First-principles data

tetragonal Ca2Pd2Cu4P5 [I4/mmm], neutral palladium vacancy, 26-atom simulation cell, with respect to the elemental phases | DFT-PBEsol | formation enthalpy 0.94 eV
trigonal Sn2Pt3S2Se8 [P3m1], neutral tin antisite on the selenium site (site 1 of 8), 45-atom simulation cell, with respect to the elemental phases | HSE06+D3(BJ) (remark: doubtful: it includes the strain energy of another functional's geometry) | formation enthalpy 1.47 eV
tetragonal Ti2NbIn [P4/mmm], neutral indium antisite on the niobium site, 32-atom simulation cell, with respect to the elemental phases | hybrid DFT (HSE06) (remark: doubtful: it includes the strain energy of another functional's geometry) | formation enthalpy -0.12 eV
tetragonal FrLiPo [P4/nmm], neutral copper in an interstitial position, 24-atom simulation cell, with respect to the elemental phases | hybrid DFT (HSE06) (remark: doubtful: it includes the strain energy of another functional's geometry) | formation enthalpy 2.97 eV
Mg2CoAl3 [P63/mmc], neutral Mg-on-Co antisite, 36-atom cell, from the pure elements | MACE-MPA-0 (machine-learned potential) | formation enthalpy 1.78 eV
hexagonal neptunium diboride (NpB2) [P6/mmm], neutral neptunium vacancy, 24-atom supercell, B-rich conditions | OFR2 (remark: doubtful: it includes the strain energy of another functional's geometry) | formation enthalpy 2.52 eV
monoclinic Ag2Cu3NiSn2 [Pm], neutral copper antisite on the silver site (next to 2 Ag, 6 Cu and 4 Sn), 32-atom simulation cell, with respect to the elemental phases | BEEF-vdW (remark: doubtful: it includes the strain energy of another functional's geometry) | formation enthalpy -0.42 eV
triclinic Y5TeSe5 [P-1], neutral krypton in an interstitial position, 33-atom simulation cell, with respect to the elemental phases | hybrid DFT (HSE06) (remark: doubtful: it includes the strain energy of another functional's geometry) | formation enthalpy 2.38 eV